Simulation summary

[PBEsol + a wind-force scattering model] niobium disilicide in No. 180, vacancy-mediated Si self-diffusion jump, 2.56 Å jump with fractional vector 0.32, 0.16, 0.33 (remark: the same calculation in r2SCAN missed its lab check; its sign is often wrong in transition metals): wind effective valence times resistivity, K, with the current parallel to the atomic jump (negative sign for a wind force along the electron flow) = -82 μΩ cm
[r2SCAN + a wind-force scattering model] columbium in No. 229, exchange of a solute Rh atom with a neighboring Nb vacancy, 2.86 Å jump with fractional vector 0.5, 0.5, 0.5 (remark: this method missed its lab check; its sign is often wrong in transition metals): wind effective valence times resistivity, K, with the current parallel to the atomic jump (negative sign for a wind force along the electron flow) = 80 μΩ cm
[LAK + a wind-force scattering model] Mo5Si3 in I4/mcm, jump of one host Si atom into a neighboring Si vacancy, 2.45 Å jump with fractional vector 0, 0, -0.5, from the 4a Si site to an equivalent one (remark: the same calculation in r2SCAN missed its lab check; the calculated sign isn't robust; its sign is often wrong in transition metals): wind effective valence times resistivity, K, with the current parallel to the atomic jump (negative sign for a wind force along the electron flow) = 10 μΩ cm
[RPBE + a wind-force scattering model] Al2 Ti1 in No. 65, vacancy-mediated Al self-diffusion jump, 2.71 Å jump with fractional vector 0.5, -0.15, 0, from the 4j Al site to an equivalent one, with the a axis shorter than b (remark: the same calculation in r2SCAN missed its lab check; the scattering model may not suit this case; its sign is often wrong in transition metals): wind effective valence times resistivity, K, with the current parallel to the atomic jump (negative sign for a wind force along the electron flow) = 34 μΩ cm
[PBEsol + a wind-force scattering model] zirconium trialuminide in No. 139, vacancy-mediated Al self-diffusion jump, 2.83 Å jump with fractional vector -0.5, -0.5, 0, from the 4d Al site to an equivalent one, D023 structure (remark: the same calculation in r2SCAN missed its lab check; its sign is often wrong in transition metals): wind effective valence times resistivity, K, with the current parallel to the atomic jump (negative sign for a wind force along the electron flow) = -47 μΩ cm
[RPBE + a wind-force scattering model] elemental ruthenium in No. 194, exchange of a solute Hf atom with a neighboring Ru vacancy, 2.7 Å jump with fractional vector 1, 1, 0 (remark: the same calculation in r2SCAN missed its lab check; its sign is often wrong in transition metals): wind effective valence times resistivity, K, with the current parallel to the atomic jump (negative sign for a wind force along the electron flow) = 60 μΩ cm
[PBEsol + a wind-force scattering model] metallic silver in No. 225, exchange of a solute Ga atom with a neighboring Ag vacancy, 2.9 Å jump with fractional vector 0, 0.5, 0.5 (remark: the same calculation in r2SCAN missed its lab check): wind effective valence times resistivity, K, with the current parallel to the atomic jump (negative sign for a wind force along the electron flow) = -300 μΩ cm
[RPBE + a wind-force scattering model] gold in No. 225, exchange of a solute Cr atom with a neighboring Au vacancy, 2.92 Å jump with fractional vector 0, 0.5, 0.5 (remark: the same calculation in r2SCAN missed its lab check): wind effective valence times resistivity, K, with the current parallel to the atomic jump (negative sign for a wind force along the electron flow) = -77 μΩ cm
[PBEsol + a wind-force scattering model] Ir in Fm-3m, jump of one solute Pt atom into a neighboring Ir vacancy, 2.72 Å jump with fractional vector 0, 0.5, 0.5 (remark: the same calculation in r2SCAN missed its lab check; the calculated sign isn't robust; its sign is often wrong in transition metals): wind effective valence times resistivity, K, with the current parallel to the atomic jump (negative sign for a wind force along the electron flow) = -1 μΩ cm
[LAK + a wind-force scattering model] Al3Y in P63/mmc, jump of one host Al atom into a neighboring Al vacancy, 2.74 Å jump with fractional vector -0.43, -0.43, 0 (remark: the same calculation in r2SCAN missed its lab check; its sign is often wrong in transition metals): wind effective valence times resistivity, K, with the current parallel to the atomic jump (negative sign for a wind force along the electron flow) = -92 μΩ cm
[LAK + a wind-force scattering model] CaSi in Cmcm, jump of one host Si atom into a neighboring Si vacancy, 3.9 Å jump with fractional vector 0, 0, -1 (remark: the same calculation in r2SCAN missed its lab check): wind effective valence times resistivity, K, with the current parallel to the atomic jump (negative sign for a wind force along the electron flow) = -488 μΩ cm
[LAK + a wind-force scattering model] zirconium disilicide in No. 63, vacancy-mediated Si self-diffusion jump, 3.48 Å jump with fractional vector -0.5, 0.2, 0, from the 4c Si site whose nearest neighbor is Si at 2.39 Å to the 4c Si site whose nearest neighbor is Si at 2.60 Å (remark: the same calculation in r2SCAN missed its lab check; the scattering model may not suit this case; the calculated sign isn't robust; its sign is often wrong in transition metals): wind effective valence times resistivity, K, with the current parallel to the atomic jump (negative sign for a wind force along the electron flow) = -7 μΩ cm
[PBEsol + a wind-force scattering model] Al1 Cu3 in No. 59, vacancy-mediated Cu self-diffusion jump, 2.56 Å jump with fractional vector -0.5, 0, -0.33, from the 4e Cu site to an equivalent one, with the a axis shorter than b (remark: the same calculation in r2SCAN missed its lab check): wind effective valence times resistivity, K, with the current parallel to the atomic jump (negative sign for a wind force along the electron flow) = -70 μΩ cm
[r2SCAN + a wind-force scattering model] NiSi2 in Fm-3m, jump of one host Ni atom into a neighboring Ni vacancy, 3.81 Å jump with fractional vector 0, 0.5, 0.5 (remark: this method missed its lab check; the real crystal may never be dilute in its defects; may depend on the cell's size; its sign is often wrong in transition metals; the jump passes through an intermediate minimum): wind effective valence times resistivity, K, with the current parallel to the atomic jump (negative sign for a wind force along the electron flow) = -237 μΩ cm
[LAK + a wind-force scattering model] dihafnium silicide in No. 140, vacancy-mediated Hf self-diffusion jump, 2.91 Å jump with fractional vector -0.31, 0.31, 0 (remark: the same calculation in r2SCAN missed its lab check; its sign is often wrong in transition metals): wind effective valence times resistivity, K, with the current parallel to the atomic jump (negative sign for a wind force along the electron flow) = 223 μΩ cm
[RPBE + a wind-force scattering model] vanadium trialuminide in No. 139, vacancy-mediated Al self-diffusion jump, 2.78 Å jump with fractional vector -0.5, 0, -0.25, from the 2b Al site to the 4d Al site, D022 structure (remark: the same calculation in r2SCAN missed its lab check; the scattering model may not suit this case; may be far off, as the crystal has few carriers; the calculated sign isn't robust; its sign is often wrong in transition metals): wind effective valence times resistivity, K, with the current parallel to the atomic jump (negative sign for a wind force along the electron flow) = -24 μΩ cm